Calculated properties

Ta2O5 (space group I41/amd) / DFT-HSE06 / calculated energy band gap: 3.80 eV [experimental value: Ta2O5 (phase not stated): band gap = 3.9 eV]
Ca2MgI6 (space group P-31m) / DFT-HSE06 / calculated energy band gap: 3.43 eV
ZrTi2C (space group Cm) / DFT-r2SCAN / calculated energy band gap: 0.00 eV
technetium arsenide (TcAs₃) (space group #62) / DFT-HSE06 / calculated energy band gap: 0.75 eV
MoSi₂As₄ (space group #194) / DFT-HSE06 / calculated energy band gap: 0.94 eV
potassium thallium bismuth fluoride (K₂TlBi₂F₁₀) (space group #47), start: HSE06 / GW (G0W0@HSE06) / calculated energy band gap: 4.69 eV
Cs₂Cu₂Te₇Se (space group #4) / r2SCAN+rVV10 / calculated energy band gap: 0.73 eV
Cs₄CuAu₃Ge₄S₁₆ (space group #65) / DFT-r2SCAN / calculated energy band gap: 1.17 eV
intermetallic Fe₇Co₃Al₁₀ (space group #10) / DFT-r2SCAN / calculated energy band gap: 0.00 eV
AlPSe₂S₂ (space group #16) / DFT-HSE06 / calculated energy band gap: 2.50 eV
intermetallic BaLa₅Ga₃ (space group #1) / DFT-r2SCAN / calculated energy band gap: 0.00 eV
TmHf₃O₃N₃ (space group #199) / DFT-HSE06 (remark: 4f levels left out) / calculated energy band gap: 3.85 eV
hafnium indium bismuth selenide (HfInBiSe) (space group #164) / r2SCAN+rVV10 / calculated energy band gap: 0.00 eV
BeSi₂O₅ (space group #37) / DFT-HSE06 / calculated energy band gap: 7.70 eV
Ge₃TaSb₂₃Se₄₃ (space group #146) / r2SCAN+rVV10 / calculated energy band gap: 0.87 eV
tin germanide (Sn₃Ge₂) (space group #5) / DFT-r2SCAN / calculated energy band gap: 0.00 eV